* AlInN5Sc2Y (space group Cm): PET-OMAD-S+D3(BJ) (machine-learned potential) bulk modulus B0 193 GPa
* CaNPdSi (space group P4/nmm): PET-OMAD-S (machine-learned potential) bulk modulus B0 115 GPa
* Ga6P5Sb (space group P3m1): PET-OMat-S (machine-learned potential) bulk modulus B0 66 GPa
* ScNi4Ga (space group F-43m): SevenNet-0 (machine-learned potential) bulk modulus B0 162 GPa
* Zn2Ga2O5 (space group R3m): MACE-MPA-0 (machine-learned potential) bulk modulus B0 155 GPa
* CsGeI6Sb (space group P312): DFT (PBEsol) bulk modulus B0 10 GPa
* Zn3GaAlS6 (space group R3m): DFT (PBEsol) bulk modulus B0 71 GPa
* GaO2Pd (space group R-3m): DFT (PBEsol) bulk modulus B0 187 GPa
* BaCaSb2Zn (space group Cmc21): PET-OMat-S (machine-learned potential) bulk modulus B0 34 GPa
* AgNi6Sb (space group P-6m2): DFT (PBEsol) bulk modulus B0 191 GPa
* GaIn3Sb4 (space group P-4m2): DFT (PBEsol) bulk modulus B0 44 GPa
* Ni5GeSn (space group P4/mmm): PET-OMat-S (machine-learned potential) bulk modulus B0 150 GPa
* B2CS (space group I-42d): DFT (r2SCAN) bulk modulus B0 220 GPa
* Mn5Pb (space group Cmmm): PET-OMat-S (machine-learned potential) bulk modulus B0 106 GPa
* Be3HgTe6Zn2 (space group P3m1): PET-OMat-S+D3(BJ) (machine-learned potential) bulk modulus B0 50 GPa
* CdHgSe3TeZn2 (space group Cm): DFT (PBEsol) bulk modulus B0 53 GPa
* Ir3Mg (space group Cmmm): PET-MAD-S 1.6 (machine-learned potential) bulk modulus B0 238 GPa
* ZrIrCoAl (space group F-43m): hybrid DFT (HSE06) bulk modulus B0 182 GPa
* Li4O6SnTi (space group C2/m): SevenNet-0 (machine-learned potential) bulk modulus B0 109 GPa
* HgSe3TeZn3 (space group Pm): DFT (PBEsol) bulk modulus B0 57 GPa
* Sn3Si4C3 (space group Cm): MACE-MPA-0 (machine-learned potential) bulk modulus B0 94 GPa
* Bi2O2Se (space group I4/mmm): PET-OMAD-S (machine-learned potential) bulk modulus B0 84 GPa
* TiNbAl (space group Imm2): DFT (PBEsol) bulk modulus B0 141 GPa
* Ge4TiV (space group C2/m): DFT (PBEsol) bulk modulus B0 132 GPa
* GaMgPt2 (space group P4/mmm): DFT (r2SCAN) bulk modulus B0 160 GPa
* CdPtAgAu5 (space group Immm): hybrid DFT (HSE06) bulk modulus B0 141 GPa
* GaGeTaZn (space group I-4m2): HISS bulk modulus B0 149 GPa
* AgPd5Te (space group P4/mmm): DFT (PBEsol) bulk modulus B0 157 GPa
* HfMoPtTi (space group I4/mmm): DFT (PBEsol) bulk modulus B0 192 GPa
* F2Se2Sr2Zn (space group P-4m2): DFT (PBEsol) bulk modulus B0 58 GPa
* Cd6STe5 (space group P-3m1): DFT (PBEsol) bulk modulus B0 60 GPa
* IrRbS2 (space group R-3m): SOGGA bulk modulus B0 79 GPa